Calculated properties

HSE06 gives Sc4CNO2 in I4/mmm a density of states N(E) averaged over approximately EF ± 0.2 eV of 0.152 states/eV per atom.
r²SCAN gives the (100) surface plane of YCu2Ga2 intermetallic in P4/nmm (6.1 Å film) a density of states N(E) averaged over approximately EF ± 0.2 eV of 0.627 states/eV per atom.
HISS gives TaNb2Mo3 intermetallic in Cmm2 a density of states N(E) averaged over approximately EF ± 0.2 eV of 0.626 states/eV per atom.
HSEsol gives the (010) surface plane of Sc6GeTe5 in C2/m (12.2 Å film) a density of states N(E) averaged over approximately EF ± 0.2 eV of 0.491 states/eV per atom.
MS-B86bl gives tantalum aluminum silicide (TaAlSi) in P3212 a density of states N(E) averaged over approximately EF ± 0.2 eV of 0.424 states/eV per atom.
rev-vdW-DF2+SOC predicts that the (110) surface plane of IrNi3 intermetallic in P4/mmm (11.0 Å film) has a density of states N(E) averaged over approximately EF ± 0.2 eV of 1.773 states/eV per atom, a maximum site-projected spin moment of 0.539 μB and a maximum magnitude of the site-projected orbital moment of 0.097 μB.
HSE06 predicts that the (100) surface of Ta5Cr in Cmmm (9.2 Å film) has a density of states N(E) averaged over approximately EF ± 0.2 eV of 0.852 states/eV per atom.
optB88-vdW gives a (110) film of CaLa (about 10 Å thick ({100} on the underlying cubic axes), with Sr for the outermost Ca) a density of states N(E) averaged over approximately EF ± 0.2 eV of 1.470 states/eV per atom.